{"compound": "monoclinic HfO2", "space_group": "P21/c", "system": "N on O's site next to S on O's site, charge -1, on the O site with 3 Hf at 2.04 to 2.14 Å and the O site with 4 Hf at 2.14 to 2.25 Å, atom: Hf with 5 O at 2.10 to 2.22 Å, 1 N at 2.12 Å and 1 S at 2.38 Å, 2.1 Å from the defect", "method": "PBEsol ΔSCF on r2SCAN geometries", "remark": "such values missed their lab check, which had only other elements; the frozen core may make Hf's shifts 10 to 20% too large", "Hf 4f XPS chemical shift relative to the defect-free host [eV]": -0.79}
{"compound": "amorphous HfO2 with an amorphous La2O3 overlayer", "system": "Hf atom (bonded to 8 O at 2.11 to 2.49 Å; 4.4 Å into the amorphous HfO2 from the interface) in a stack", "method": "PBEsol ΔSCF on HSE06 geometries", "remark": "atoms' shifts narrowly missed their lab check; one small model of the interface; the frozen core made Hf's shifts 21% too large in test molecules", "Hf 4f core-electron binding energy shift (ΔCEBE), with the a-HfO2 interior average set to zero [eV]": 0.27, "initial-state component of the hafnium 4f chemical shift from the mean peak position inside the amorphous HfO2 [eV]": 0.32, "Hf 4f final-state shift vs. the mean BE inside the a-HfO2 layer [eV]": -0.05}
{"compound": "ordered Hf0.5Zr0.5O2", "space_group": "Pc", "system": "Al substitutional on Hf complexed with an O vacancy, polar orthorhombic phase, Hf and Zr in alternate (001) planes, charge -1, on the O site with 2 Hf at 2.13 to 2.25 Å and 2 Zr at 2.13 to 2.26 Å, atom: Hf with 6 O at 2.05 to 2.23 Å, 2.1 Å from the defect", "method": "HSE06 ΔSCF on r2SCAN geometries", "remark": "such values missed their lab check, which had only other elements; the frozen core may make Hf's shifts 10 to 20% too large", "Hf 4f XPS chemical shift relative to the defect-free host [eV]": -1.23}
{"compound": "amorphous Al2O3 with an amorphous HfO2 overlayer", "system": "Hf atom (bonded to 6 O at 2.04 to 2.24 Å; 2.3 Å from the defect's centre; 3.7 Å into the amorphous HfO2 from the interface) at an O vacancy (charge +1; spin moment 1 μB; 4.1 Å into the amorphous HfO2 from the interface) in a stack", "method": "HSE06 ΔSCF", "remark": "atoms' shifts narrowly missed their lab check; one small model of the interface; the mean of any spin-split line; includes a wider rearrangement of the stack; includes a move of the unpaired electrons, which photoemission may not show; the frozen core made Hf's shifts 21% too large in test molecules", "ΔE_B(Hf 4f) referenced to the average line position inside the a-HfO2 layer without the defect [eV]": -0.71}
{"compound": "Hf0.5Zr0.5O2 (orthorhombic, (100) orientation) on SiO2 (amorphous)", "system": "Hf atom (bonded to 6 O at 2.11 to 2.34 Å; 2.0 Å from the defect's centre; 4.0 Å into the orthorhombic Hf0.5Zr0.5O2 from the interface) at an O vacancy (charge 0; 3.0 Å into the orthorhombic Hf0.5Zr0.5O2 from the interface) in a stack", "method": "r2SCAN ΔSCF on HSE06 geometries", "remark": "atoms' shifts narrowly missed their lab check; one small model of the interface; the alloy is an ordered stand-in; the frozen core made Hf's shifts 21% too large in test molecules", "XPS binding-energy shift of Hf 4f from the same atom's defect-free value [eV]": -0.54}
{"compound": "beta-Si3N4", "space_group": "P63/m", "system": "Hf on Si's site next to a vacancy of N, charge +1, on the N site with 3 Si at 1.73 Å, atom: Hf with 4 N at 1.98 to 2.67 Å, part of the defect", "method": "PBEsol ΔSCF on r2SCAN geometries", "remark": "such values missed their lab check, which had only other elements; the frozen core may make Hf's shifts 10 to 20% too large", "Hf 4f core-level binding energy shift relative to substitutional Hf on the Si site in charge state 0 [eV]": 1.04}
{"compound": "Ru(0001)/a-HfO2/Ru(0001)", "system": "Hf atom (bonded to 7 O at 2.01 to 2.30 Å; 5.2 Å into the amorphous HfO2 from the electrode's outer plane) in a stack", "method": "LAK ΔSCF on r2SCAN geometries", "remark": "atoms' shifts narrowly missed their lab check; one small model of the interface; the stack has a lower, rebuilt form; the shift's zero is unsure by a few tenths of an eV; the frozen core made Hf's shifts 21% too large in test molecules", "Hf 4f core-level shift with respect to the mean binding energy in a-HfO2 3–5.5 Å from the metal [eV]": -0.38}
{"compound": "amorphous HfO2 on amorphous SiO2", "system": "Hf atom (bonded to 7 O at 2.04 to 2.25 Å; 6.1 Å into the amorphous HfO2 from the interface) in a stack", "method": "r2SCAN ΔSCF on HSE06 geometries", "remark": "atoms' shifts narrowly missed their lab check; one small model of the interface; the frozen core made Hf's shifts 21% too large in test molecules", "Hf 4f core-electron binding energy shift (ΔCEBE), with the a-HfO2 interior average set to zero [eV]": -0.03}
{"compound": "HfO2/Si(001) interface", "system": "Hf atom (bonded to 5 O at 2.04 to 2.21 Å and 1 Si at 2.93 Å; 1.9 Å from the defect's centre; 2.5 Å into the amorphous HfO2 from the interface) at an O vacancy (charge 0; 0.9 Å into the amorphous HfO2 from the interface) in a stack", "method": "PBEsol ΔSCF on HSE06 geometries", "remark": "atoms' shifts narrowly missed their lab check; one small model of the interface; the frozen core made Hf's shifts 21% too large in test molecules", "ΔE_B(Hf 4f) referenced to the average line position inside the a-HfO2 layer without the defect [eV]": -0.16, "Hf 4f initial-state shift with respect to the average binding energy in the interior of the amorphous HfO2 without the defect [eV]": 0.35, "Hf 4f final-state shift, referenced to the mean peak position in the interior of the pristine amorphous HfO2 [eV]": -0.51}
{"compound": "amorphous HfO2 film with TiN(001) top and bottom electrodes and 5.2 × 10¹⁴ cm⁻² of extra oxygen", "system": "Hf atom (bonded to 5 O at 1.88 to 2.15 Å; bonded to the added O; 3.4 Å into the amorphous HfO2 from the electrode's outer plane) at interstitial O (4.3 Å into the amorphous HfO2 from the electrode's outer plane) in a stack", "method": "r2SCAN ΔSCF", "remark": "atoms' shifts narrowly missed their lab check; one small model of the interface; the stack has a lower, rebuilt form; includes a wider rearrangement of the stack; atoms move off their sites; the frozen core made Hf's shifts 21% too large in test molecules", "XPS binding-energy shift of Hf 4f from the same atom's defect-free value [eV]": -0.66}
{"compound": "aluminum-doped HfO2/SiO2 on (001) silicon", "system": "Hf atom (bonded to 7 O at 2.09 to 2.34 Å; 4.9 Å into the amorphous HfO2 from the SiO2/HfO2 interface nearest the channel's upper face) in a stack", "method": "PBEsol ΔSCF on HSE06 geometries", "remark": "atoms' shifts narrowly missed their lab check; one small model of the interface; a final state kept from drawing electrons into an empty level; the frozen core made Hf's shifts 21% too large in test molecules", "Hf 4f core-electron binding energy shift (ΔCEBE), with the a-HfO2 interior average set to zero [eV]": 0.07, "initial-state component of the hafnium 4f chemical shift from the mean peak position inside the amorphous HfO2 [eV]": 0.09, "Hf 4f final-state shift vs. the mean BE inside the a-HfO2 layer [eV]": -0.02}
{"compound": "amorphous InGaZn4O7 with an amorphous HfO2 overlayer", "system": "Hf atom (bonded to 5 O at 2.02 to 2.17 Å and 1 H at 2.24 Å; bonded to the added H; 0.3 Å into the amorphous HfO2 from the interface) at an O vacancy with added 2 H (charge +2; 0.1 Å into the amorphous InGaZn4O7 from the interface) in a stack", "method": "PBEsol ΔSCF on HSE06 geometries", "remark": "atoms' shifts narrowly missed their lab check; one small model of the interface; includes a wider rearrangement of the stack; the frozen core made Hf's shifts 21% too large in test molecules", "XPS binding-energy shift of Hf 4f from the same atom's defect-free value [eV]": 0.31, "initial-state part of the defect-induced Hf 4f BE shift (same atom, with vs. without the defect) [eV]": 0.40, "final-state contribution to the Hf 4f core-level shift relative to the same atom without the defect [eV]": -0.09}